r²SCAN+D3(BJ) run on ordered BaGaAlSe3.5S0.5 (No. 8) (remark: doubtful: it includes the strain energy of another functional's geometry) finished: energy relative to the composition-weighted average of BaGaAlS4 and BaGaAlSe4 in their P4/nbm forms = 2.176 meV per atom